According to r²SCAN+rVV10, Rb5Gd2Sc3O10 (Cmcm) has a highest magnetic moment on any atom of 6.84 Bohr magnetons, a magnetization of 0.00 T and a ferromagnetic stabilization energy relative to the lowest competing magnetic order of -2 meV per magnetic atom.
At the r2SCAN meta-GGA level, the Ga3CuIr2 (001) surface (C2, monoclinic) shows a γ_surf of 1.56 J/m^2.
According to r2SCAN meta-GGA, TiSi10P12 (P3m1, trigonal) has a cell volume per atom of 20.9 Å³ per atom.
According to r2SCAN meta-GGA, KPd4Se2Cl4 (P-42m) has a K_0 of 32 GPa.
At the r2SCAN meta-GGA level, the Zr2HfP (001) surface (P42/n, tetragonal) shows a WF of 3.82 eV.
At the r2SCAN meta-GGA level, the ZnBaS2 (01-12) surface (P3121, trigonal) shows an E_vac − E_VBM of 5.36 eV.
At the r2SCAN meta-GGA level, Pd24CuEr4Na3O32 (Imm2, orthorhombic) (remark: 4f moments left out) shows a total magnetic moment per atom of 0.00 μ_B/atom.
According to HSE06 hybrid DFT, HfPtSn (F-43m) has a calculated bandgap of 1.23 eV.